Q: What does optB88-vdW give for Al2Se2Te [Cmc2_1, no. 36]?
A: The net magnetic moment μ is 0.00 μB per atom.

Q: What does r²SCAN give for InMo3Te3 [P6_3/m, no. 176]?
A: The G-modulus is 21 GPa and the Young's modulus (Y) is 53 GPa.

Q: What does r²SCAN give for Be15C8Li [F-43m, no. 216]?
A: The net magnetic moment μ is 0.00 μB per atom.

Q: What does r²SCAN give for cobalt digermanide (CoGe2) [Fm-3m, no. 225]?
A: The average volume per atom is 14.6 Å3/atom.

Task: estimate the r2SCAN+U result for vanadium monoxide (VO) [P6_3/mmc, no. 194].
Answer: crystallographic density D_x 5.57 g/cm3 and decomposition energy (negative if stable) 34 meV atom⁻¹
As measured, VO (rock-salt, Fm-3m) has a density of 5.758 g/cm³ (287 K).

Task: estimate the r²SCAN result for a (111)-oriented Au3Ge2P6Si3 surface [I-43m, no. 217] (remark: may be polar).
Answer: surface energy σ 0.95 J/m²

Q: What does r²SCAN give for GeMg4P4 [P-43m, no. 215]?
A: The net magnetic moment μ is 0.00 μB per atom.

Q: What does Boltzmann equation in r2SCAN, with Y's mass set to 175 give for Ca2In3Te8Y3 [R-3m, no. 166] (temperature: 300, mass of: Y, mass: 175.0)?
A: The share of κ_lat due to interband phonon tunnelling at 300 K (r2SCAN, Boltzmann equation, mass substitution on one element) is 14.29 %, the four-phonon contribution to the total scattering rate of heat-carrying phonons at 300 K with one element's mass modified (BTE, r2SCAN) is 11.6 %, the mean free path above which phonons carry half of the heat at 300 K (Boltzmann transport equation, r²SCAN, altered mass for one element) is 18.4 nm, the κ_L along a at 300 K (BTE, r2SCAN, one element's mass modified) is 1.41 W/m-K, the b-axis lattice thermal conductivity at 300 K (BTE, r2SCAN) with the atomic mass of one element changed is 1.41 W/m-K and the r²SCAN Boltzmann transport lattice thermal conductivity κ_lat along c at 300 K with an artificial mass for one element is 1.39 W/m-K.

Task: estimate the HSE result for BiS3SbSe [C2/m, no. 12].
Answer: theoretical bandgap 1.46 eV

Q: What does r²SCAN give for N2O5Zr4 [C2/c, no. 15]?
A: The crystallographic density D_x is 5.76 g/cm3 and the cohesive energy per atom is 7.31 eV/atom.

Task: estimate the an independent-particle absorption spectrum (r2SCAN, shifted to HSE06's gap) result for Lu3NaO12Rb4Ta2 [P2_12_12, no. 18] (gap: HSE06, wavelength: 589, thickness: 500).
Answer: theoretical absorption onset relative to the band gap 0.23 eV, n at 589 nm 1.84 and birefringence Δn at 589 nm 0.073

Task: estimate the PBEsol, with HSE06's band energies result for CsO8Sb3 [P-3m1, no. 164] (carriers: electrons).
Answer: acoustic-phonon resistivity share ρ_ac/ρ for electrons (nearest 5%) 0.00 % and HSE06 electron DOS effective mass 0.49 m_0

Task: estimate the r2SCAN, of the electrons alone, at long wavelengths result for delafossite silver indium oxide.
Answer: birefringence 0.073 and refractive index 2.254

Q: What does r²SCAN give for AlBe15C8 [F-43m, no. 216]?
A: The G-modulus is 186 GPa and the Young's modulus (Y) is 426 GPa.

Q: What does r²SCAN give for a (11-23)-oriented Cd3Na2O6Sn surface [P3_112, no. 151] (remark: may be polar)?
A: The surface energy σ is 0.87 J/m².

Q: What does r²SCAN give for In4RaSe7 [C2/c, no. 15]?
A: The net magnetic moment μ is 0.00 μB per atom.